[DFT-HSE06] alpha-quartz SiO2, complex of C substituting for Si and C substituting for Si (C_{Si}–C_{Si}), charge +1, spin 1/2, about C1 symmetry, nucleus: Si with 4 O at 1.60 to 1.66 Å, 1.66 Å from the atom with the most spin (remark: the isotropic part lacks core polarization): smallest-magnitude principal value of the ²⁹Si hyperfine tensor = 38.8 MHz, median-magnitude eigenvalue of A(²⁹Si) = 40.5 MHz, ²⁹Si HF tensor principal value A_ii (largest in magnitude) = 42.0 MHz
[DFT-HSE06] diamond cubic Si (Fd-3m), Al on Si's site next to Au on Si's site, charge -1, spin 1/2, about Cs symmetry, nucleus: Si with 4 Si at 2.32 to 2.36 Å, 4.7 Å from the atom with the most spin, mean of 2 alike (remark: the isotropic part lacks core polarization): smallest-magnitude principal value of the ²⁹Si hyperfine tensor = -9.77 MHz, median-magnitude eigenvalue of A(²⁹Si) = -9.83 MHz, ²⁹Si HF tensor principal value A_ii (largest in magnitude) = -17.5 MHz
[DFT-HSE06] 4H-SiC (P63mc), Mn on Si's site, 4H polytype, charge 0, spin 3/2, on the hexagonal site of Si, about C3v symmetry, nucleus: Si with 4 C at 1.87 to 1.89 Å, 3.12 Å from the atom with the most spin, mean of 3 alike (remark: may be spin-contaminated; the isotropic part lacks core polarization): smallest-magnitude principal value of the ²⁹Si hyperfine tensor = -13.4 MHz, median-magnitude eigenvalue of A(²⁹Si) = -13.9 MHz, ²⁹Si HF tensor principal value A_ii (largest in magnitude) = -16.8 MHz
[DFT-HSE06] sinoite (Si2N2O), complex of F substituting for O and a vacancy on the N sublattice (F_{O}–V_{N}), charge -1, spin 1/2, about C1 symmetry, nucleus: Si with 1 O at 1.63 Å and 3 N at 1.72 to 1.73 Å, 2.99 Å from the atom with the most spin (remark: the isotropic part lacks core polarization): smallest-magnitude principal value of the ²⁹Si hyperfine tensor = -30.9 MHz, median-magnitude eigenvalue of A(²⁹Si) = -31.0 MHz, ²⁹Si HF tensor principal value A_ii (largest in magnitude) = -36.9 MHz